Computed values

Task: estimate the BEEF-vdW on rescaled rev-vdW-DF2 geometries result for one N atom filling a single Al vacancy 2.2 Å beneath the Al/Rh-terminated (110) facet of RhAl (N relaxes off the site) (remark: the same calculation in rev-vdW-DF2 missed its lab check on pure metals).
Answer: E_subst for N replacing Al, with μ(N) = E(NH₃, gas) − (3/2)E(H₂, gas) and μ(Al) = E(solid Al) per atom 5.21 eV and E_seg (vs. equivalent site 4.3 Å deep, negative when this site is preferred) -0.64 eV

Q: What does harmonic transition-state theory on rev-vdW-DF2 give for cyclo[CH(O)CH₂CH₂CHCHCH]* → cyclo[CH(O)CH₂CHCHCHCH]* + H* on Mo(110) (remark: this method missed its lab check on barriers)?
A: The log10 k_fwd (s⁻¹) at 200 °C is 11.8, the log10 k_fwd (s⁻¹) at 300 °C is 12.0, the log10 k_fwd (s⁻¹) at 400 °C is 12.2 and the log10(k_rev/s⁻¹) at 300 °C, per site at unit coverages is 6.2.

Q: What does transition-state theory on r²SCAN+rVV10 give for the reaction O-H* + Hf(NEtMe)4 → O-Hf(NEtMe)3* + HNEtMe (Hf(NEtMe)4 = tetrakis(ethylmethylamido)hafnium) at a full inhibitor layer of acetic acid (bound by AcOH + OH* → C2H3O2* + H2O; 3.4 per nm²), less one molecule per cell, on amorphous SiO₂ with 4.1 OH/nm² (1.45 nm² cell, gas at 10 Pa) (remark: not checked against measurements; from a constrained structure, not a true saddle; one patch of a glass that a learned potential made; the separated products may be too high; the slab has a lower form; with estimated vibrations)?
A: The log10 of the site-normalised net rate (s⁻¹) at 150 °C, parallel reactions not considered is 1.3, the log10 of the site-normalised net rate (s⁻¹) at 250 °C, parallel reactions not considered is -0.5 and the log10 of the site-normalised net rate (s⁻¹) at 350 °C, parallel reactions not considered is -1.7.

Q: What does optB88-vdW//rev-vdW-DF2 give for the reaction Cu(hfac)(vtms)* → Cu(hfac)* + vtms* on Al-terminated θ-CuAl2(001) (hfac: hexafluoroacetylacetonate, vtms: vinyltrimethylsilane, SiC5H12) (remark: the same calculation in rev-vdW-DF2 missed its lab check; it probably has a faster way to split; only an estimate, as no saddle converged)?
A: The reaction barrier measured from the adsorbed reactant is 0.99 eV and the E_TS − E(gas-phase reactant) is -2.69 eV.

Task: estimate the r2SCAN meta-GGA result for polar orthorhombic (space group No. 29) HfO₂ with Zr on 50% of cation sites, the dopants arranged to fill adjacent cation planes normal to c in turn (stress-free, Hf16Zr16O64 cell).
Answer: a 5.267 Å, b 5.050 Å and lattice constant c 5.079 Å

Q: What does DD-RSH-CAM give for Mg on Nb's site in ferroelectric LiNbO3 (R3c)?
A: The (+2/+1) thermodynamic transition level above the valence band edge is 1.95 eV, the (+2/+1) thermodynamic transition level below the conduction band edge is 4.35 eV, the (+1/0) thermodynamic transition level above the valence band edge is 2.57 eV, the (+1/0) thermodynamic transition level below the conduction band edge is 3.72 eV, the (0/−3) thermodynamic transition level above the valence band edge is 2.67 eV and the (0/−3) thermodynamic transition level below the conduction band edge is 3.62 eV.

Q: What does r²SCAN+rVV10 give for pseudomorphic Fe on Ir(110) (remark: this method missed its lab check on wetting)?
A: The formation energy per atom of monolayer 1 relative to the unstrained bulk metal (negative = wetting) is -0.82 eV, the ΔE_f (ML 2) per atom vs. unstrained bulk metal is 0.28 eV, the ΔE_f (ML 3) per atom vs. unstrained bulk metal is -0.07 eV, the Δγ = (E_ML/sub − E_sub − N E_bulk)/A is -1.26 J m-2, the −E_ads per atom for the first monolayer, relative to free atoms (positive = bound) is 5.70 eV and the burial energy per atom of the first monolayer, below the substrate's top layer is 0.55 eV.

Q: What does r²SCAN+rVV10 give for the reaction C2H2(g) → C2H2* (addition to dangling bonds; one C atom bonds to each site) at two neighbouring top atoms (bare C and bare C) on otherwise H-passivated C(111) diamond surface (0.88 nm² cell) (remark: this method missed its lab check on barriers; a spin crossing wasn't calculated; a structure isn't fully relaxed; its electronic state is in doubt)?
A: The E_TS − E(separated reactants) is -0.15 eV.

Task: estimate the HSE06 hybrid DFT result for the complex formed by the N interstitial and a F-for-C substitution in 4H-SiC (4H polytype, charge +1, spin 1/2, on the hexagonal site of C, about Cs symmetry, nucleus: F with 1 Si at 1.62 Å, part of the defect, 1.96 Å from the atom with the most spin) (remark: a lower, rearranged state exists; in a test radical the isotropic part was over 25% off the all-electron value).
Answer: principal fluorine-19 hyperfine coupling closest to zero 376 MHz, ¹⁹F hyperfine A-tensor eigenvalue with the second-largest absolute value 377 MHz, principal fluorine-19 hyperfine coupling of greatest magnitude 890 MHz and core spin-polarization component of the ¹⁹F isotropic HFCC -112 MHz

Task: estimate the ωB97M-V/SMD//B3LYP-D4 with 12 explicit outer waters plus a DLPNO-CCSD(T) correction found without them result for the deprotonation of [Rh(OH)₃(H₂O)₃] to [Rh(OH)₄(H₂O)₂]⁻ and H⁺ in aqueous solution (remark: the same calculation in ωB97M-V/SMD missed its lab check; the method's mean absolute error on like measurements is 1.9 log units).
Answer: pK_a at 25 °C 10.2

Q: What does r2SCAN meta-GGA give for an O atom (bonded to 1 In, 1 Ga and 1 Zn; 2.60 Å from the defect) at interstitial H (charge -1; as H on metal; nearest metals In at 1.9 Å, Ga at 2.0 Å, Ga at 2.1 Å, Ga at 2.8 Å and Zn at 3.4 Å) in In-Ga-Zn oxide (amorphous, 4:2:3 metal atomic ratio) (remark: not checked against measurements; a learned potential made the glass; usually not the lowest form at this charge; without the cell's charged background, about 0.2 eV higher per unit of positive charge; with the core hole its sign may differ)?
A: The O 1s binding energy shift in the initial-state approximation, relative to the O mean in the pristine film is 0.04 eV and the initial-state oxygen 1s core-electron binding energy minus that of the same atom without the defect is -0.10 eV.

Task: estimate the r2SCAN meta-GGA result for an In atom (bonded to 5 O; 2.97 Å from the defect) at an O vacancy holding one H (charge -1; as H on metal; the missing O was bonded to 1 In, 1 Ga and 2 Zn; nearest metals Ga at 1.2 Å, Ga at 1.7 Å, Ga at 2.8 Å, Zn at 3.0 Å and In at 3.3 Å) in amorphous InGaZnO4 (cooled at 3 K/ps) (remark: not checked against measurements; a learned potential made the glass; it may ionize in a larger cell; metals trap two of the electrons, and in HSE06 such forms are almost never as stable as charge +1; without the cell's charged background, about 0.2 eV higher per unit of positive charge; with the core hole its sign may differ).
Answer: In 1s binding energy shift in the initial-state approximation, relative to the In mean in the pristine film -0.14 eV and initial-state indium 1s core-electron binding energy minus that of the same atom without the defect 0.09 eV